- orthorhombic Pb2SeTe in Imma, No. 74, Sb substituting for Te (site 2 of 2), 25% Sb: WC calculated electronic gap between occupied and empty levels 0.000 eV
- monoclinic Cu4Ca3Si2 in C2/m, No. 12, neutral Ca vacancy (13-fold site), 27-atom cell, from the pure elements: r2SCAN+rVV10 defect formation enthalpy ΔH_f 2.7 eV
- CrPt3 in P63/mmc, (0001) surface, 6.7 Å film: r2SCAN meta-GGA calculated energy gap 0.0 eV
- tetragonal Pt5MoV4 in P4/mmm, No. 123: HSE12 D(E) averaged from about 0.2 eV below to about 0.2 eV above E_F 0.413 states/eV per atom
- monoclinic Cu8Ru3 in C2/m, No. 12, Co substituting for Ru (next to 11 Cu and 1 Ru), 1 in 9: r2SCAN meta-GGA substitutional energy -0.8 eV
- trigonal PdRhIr (10-10) surface in P-3m1, No. 164, 9.4 Å film: r2SCAN meta-GGA average distance from each atom to its closest neighbor 2.644 Å, z_max − z_min of the slab's atomic positions 8.602 Å, closest atom–atom distance 2.590 Å
- SrYZn2Ga2 in P-3m1: WC D(E) averaged from about 0.4 eV below to about 0.4 eV above E_F 0.397 states/eV per atom
- rhombohedral KHS (11-20) surface in R3m, No. 160, 7.4 Å film: r2SCAN+rVV10 (remark: doubtful: it includes the strain energy of another functional's geometry) surface formation energy 0.3 J/m^2
- rhombohedral V2Te3 in R-3c, No. 167, neutral Te self-interstitial, 30-atom cell: HSE06 hybrid DFT net spin magnetization integrated over the cell 0.201 μB, max. atomic spin moment m_s 2.558 μB
- monoclinic Ti3Zr2Ge4 (100) surface in P21/c, No. 14, 13.0 Å film: r2SCAN+SOC D(E) averaged from about 0.2 eV below to about 0.2 eV above E_F 0.709 states/eV per atom
- monoclinic Pb4NaKRb2Sb4 in Cm, No. 8: HSE06 hybrid DFT calculated energy gap 0.5 eV
- B8 AlAs: MN12-SX D(E) averaged from about 0.4 eV below to about 0.4 eV above E_F 0.140 states/eV per atom
- monoclinic In2Ag3Ca2 (100) surface in C2/m, No. 12, 10.2 Å film: rMS-RPBEl (remark: doubtful: it includes the strain energy of another functional's geometry) surface formation energy 0.6 J/m^2
- monoclinic Al4InAsSb3P in Cm, No. 8: r2SCAN+D3(BJ) m_e* 0.39 mₑ
- tetragonal PdIr2Si2 (100) surface in P4/mbm, No. 127, 10.5 Å film: r2SCAN meta-GGA surface formation energy 2.2 J/m^2
- tetragonal GaNiZr4 (101) surface in P4/mcc, No. 124, 6.1 Å film: r2SCAN meta-GGA D(E) averaged from about 0.2 eV below to about 0.2 eV above E_F 1.147 states/eV per atom